Calculated properties

DFT-PBEsol predicts that a TlAlSSe(11-20) slab [R3m, no. 160] (7.3 Å film) has an E_vac − E_VBM of 5.50 eV.

DFT-PBEsol gives a 2D sheet of HfSSe [P3m1, no. 156] (1 layer) an E_vac − E_VBM of 5.71 eV.

DFT (LDA) gives a 2D sheet of ordered Mg0.5Zn0.5Cl2 [C2/m, no. 12] (1 layer) an E_vac − E_VBM of 8.09 eV.

PBE0@PBE predicts that a sheet of WMoSe4 [Pmmn] (1 layer) has an E_vac − E_VBM of 5.73 eV.

PBE0@PBE gives a β-digallium triselenide(010) slab (17.5 Å film) an E_vac − E_VBM of 6.30 eV.

DFT-PBEsol predicts that an ordered Mg0.75Zn0.25O(010) slab [C2/m, no. 12] (7.5 Å film) has an E_vac − E_VBM of 4.64 eV.

DFT-PBEsol predicts that a MgCdSSe(11-20) slab [P3m1, no. 156] (6.3 Å film) has an E_vac − E_VBM of 6.15 eV.

revPBE predicts that a Si3GeSn2(11-20) slab [P3m1, no. 156] (6.3 Å film, hydrogen-capped) has an E_vac − E_VBM of 4.67 eV.

DFT-PBE predicts that a 2D sheet of GeBiSbTe4 has an E_vac − E_VBM of 5.09 eV.

PBE+D3(BJ) gives a 2D sheet of indium(II) sulfide [C2/m, no. 12] (3 layers) an E_vac − E_VBM of 5.81 eV.

rSCAN gives an orthorhombic calcium dichloride(001) slab [Pnnm, no. 58] (10.3 Å film) an E_vac − E_VBM of 7.13 eV.

DFT (LDA) gives the (010) surface of CdHgZnS3 [Imm2] (4.0 Å film) an E_vac − E_VBM of 5.81 eV.

BLYP gives a diamond-cubic germanium(110) slab [Fd-3m, no. 227] (12.1 Å film, hydrogen-capped) an E_vac − E_VBM of 4.16 eV.

DFT-HSE06 gives the (110) surface of MgZnO2 [P4/mmm] (17.0 Å film) an E_vac − E_VBM of 5.49 eV.

BLYP gives a CSi2(100) slab [Imm2, no. 44] (9.7 Å film) an E_vac − E_VBM of 5.13 eV.

DFT-PBE gives a zincblende indium(III) phosphide(110) slab (12.6 Å film) an E_vac − E_VBM of 5.19 eV. Experiment gives it an ionisation energy of 5.77 eV (single crystal, (110) face, 1x1 surface).

DFT-PBEsol gives a CuPt-type In0.5Ga0.5As(11-20) slab (4.2 Å film) an E_vac − E_VBM of 5.21 eV.

DFT-PBE gives an ordered Al0.5Ga0.5N(11-20) slab [P3m1, no. 156] (7.9 Å film) an E_vac − E_VBM of 5.68 eV.

PBE+D3(BJ) predicts that a 2D sheet of BiSbSeTe2 [C2/m, no. 12] (2 layers) has an E_vac − E_VBM of 4.91 eV.

HSE06@PBE gives the (0001) surface of β-Ge3N4 [P63/m] (7.8 Å film) an E_vac − E_VBM of 6.79 eV.

PBEsol+D3(BJ) predicts that a (0001) slab of silicon dioxide (about 7 Å thick, with Se for the outermost O) has an E_vac − E_VBM of 6.43 eV.

PBE+D3(BJ) gives an alpha-lithium metaaluminate(11-20) slab (11.2 Å film) an E_vac − E_VBM of 5.83 eV.

PBEsol+D3(BJ) gives the (10-10) surface of wurtzite AlN [P63mc] (10.8 Å film) an E_vac − E_VBM of 5.73 eV. Experiment gives AlN (P63mc) an ionisation energy of 9.5 eV (air-exposed epitaxial film, unchanged after sputter and anneal, synchrotron ARUPS).

PBE0@PBE predicts that a rutile stannic oxide(001) slab [P42/mnm, no. 136] (4.8 Å film) has an E_vac − E_VBM of 8.01 eV. Experiment gives SnO2 (P42/mnm) an ionisation energy of 7.9 eV (valence band maximum relative to vacuum).

DFT (LDA) gives a 2D sheet of MoSeTe [C2/m, no. 12] (2 layers) an E_vac − E_VBM of 5.06 eV.

DFT-PBEsol gives an ordered Hf0.5Zr0.5O2(010) slab [P21/m, no. 11] (5.4 Å film) an E_vac − E_VBM of 5.83 eV.

r2SCAN0 gives the (100) surface of ZrO2 [Pca21] (13.1 Å film) an E_vac − E_VBM of 8.99 eV.

DFT-PBEsol predicts that a Li3AgPCl(11-20) slab [R3m, no. 160] (14.2 Å film) has an E_vac − E_VBM of 4.36 eV.

WC predicts that the (11-20) surface of SnSiGe2 [R3m] (8.2 Å film, hydrogen-capped) has an E_vac − E_VBM of 4.52 eV.

DFT-HSE06 gives a gallium sesquisulfide(100) slab [Imm2, no. 44] (9.1 Å film) an E_vac − E_VBM of 6.67 eV.

DFT-PBEsol predicts that a Ge5C(100) slab [I-4m2, no. 119] (3.7 Å film, hydrogen-capped) has an E_vac − E_VBM of 4.24 eV.

DFT-HSE06 predicts that a substitutional Zr impurity at the Sn site in a sheet of tin(IV) selenide (1 in 12) has an E_vac − E_VBM of 6.51 eV.